{"formula": "3C-SiC", "sg": "F-43m, cubic", "case": "antisite C on the Si sublattice neighboring a N-for-C substitution, 3C polytype, charge 0, spin 1/2, about C3v symmetry, nucleus: C with 4 Si at 1.88 to 1.89 Å, 5.12 Å from the atom with the most spin", "xc": "PBEsol on HSE06 geometries", "isotropic ¹³C hyperfine coupling constant [MHz]": 15.5, "dipolar ¹³C hyperfine coupling constant T (A∥ = a_iso + 2T) [MHz]": 0.13, "Voronoi spin population of the atom [electrons]": 0.004}
{"formula": "initially bare InP(110), after adsorbing 2.7 F per nm²", "case": "1.47 nm² cell", "xc": "HSE06//r2SCAN+rVV10", "remark": "a rebuilt layer, which a real surface needn't reach; r2SCAN+rVV10 missed its lab check on level shifts", "surface-modification-induced change in vacuum level relative to the electrostatic potential at the slab center [eV]": 1.11}
{"formula": "non-crystalline TiSi₂O₆", "case": "reaction Si-O + NH3 → Si-NH2 + H-O of one molecule with one Si-O bond, at one 1.66 Å bond picked for a low transition state, with the attacked Si bonded to 4 O, and the leaving O to 1 Si and 1 Ti at an angle of 142° to the bond", "xc": "PBE0-D3(BJ) on r2SCAN+rVV10 geometries", "remark": "barely checked against measurements; a learned potential made the glass; other bonds change too; probably about 0.2 eV too low, to judge by coupled cluster on molecules; the search is unsure in glasses with a metal; the highest of 2 saddles; next to no barrier is left with zero-point energy", "barrier height from the molecule's lowest-energy configuration adjacent to the bond [eV]": 0.02}
{"formula": "Ge", "sg": "Fd-3m, cubic", "case": "ordered Sb-for-Ge substitution (1 per 16 Ge sites), neutral Ge15Sb cell of symmetry R3m, in tension along [111], other stresses relaxed", "xc": "r²SCAN", "separation of the neighboring germanium atoms pulled apart most under tensile loading to 0% strain [Å]": 2.487, "separation of the neighboring germanium atoms pulled apart most under tensile loading to 1% strain [Å]": 2.499, "separation of the neighboring germanium atoms pulled apart most under tensile loading to 2.5% strain [Å]": 2.523, "separation of the neighboring germanium atoms pulled apart most under tensile loading to 5% strain [Å]": 2.571, "separation of the neighboring germanium atoms pulled apart most under tensile loading to 7.5% strain [Å]": 2.630, "separation of the neighboring germanium atoms pulled apart most under tensile loading to 10% strain [Å]": 2.696}
{"formula": "CH₃OH* dissociation into CH₃* and OH* on Br-precovered Mo(321) (6.3 Br/nm²)", "case": "1.11 nm² cell", "xc": "rev-vdW-DF2", "remark": "a structure isn't fully relaxed; the layer rearranges into a higher form than its reference, and a lower one may exist; a lower path, on which other bonds change too, may exist", "stretched C-O bond length in the TS geometry (bond breaking) [Å]": 2.37, "rigid-slab imaginary frequency at the first-order saddle point, given as a positive number [cm-1]": 139, "Q_ads^TS (Bader, net) [e]": -0.50, "ZPE difference between transition state and initial state [eV]": -0.18}
{"formula": "a shorted capacitor of wurtzite AlN (0001) between Ti-ended TiN(111) electrodes", "case": "8 cation planes thick, rock-salt TiN strained to fit the film, abrupt single-domain model, with 1 N added for each outermost cation at its top interface, polarized toward the top interface", "xc": "spin-polarized r2SCAN+rVV10 on geometries relaxed without spin", "remark": "not checked against measurements; includes any change in the interface's reconstruction", "energy of the N-enriched interface relative to the stoichiometric one (N₂ reservoir at 0 K, no corrections) [eV per N added]": -3.03}
{"formula": "OH-terminated α-cristobalite SiO₂(101) bearing 4.9 single Si–OH groups per square nanometer", "case": "C atom (in a molecule with no bond to the surface; bonded to 3 H and C; one of 4 alike) of intact adsorbed Ni(acac)2, coverage 0.61 per nm²", "xc": "HSE06 ΔSCF on r2SCAN+rVV10 geometries", "remark": "its lab check passed, but had no case like this", "C 1s binding energy (referenced to the vacuum level of the adsorbate-free surface, calibrated to one measured line) [eV]": 290.83}
{"formula": "clean silver (111) surface", "case": "ordered monolayer of the phosphonic acid C12H24F3O3P (R-PO(OH)2 → RPO3H* + ½ H2, R = 12,12,12-trifluorododecyl), 4.63 molecules per nm², 1 per cell", "xc": "rev-vdW-DF2", "remark": "this kind of calculation missed its lab check; such changes were mostly too negative", "coating-induced work function change [eV]": 0.77}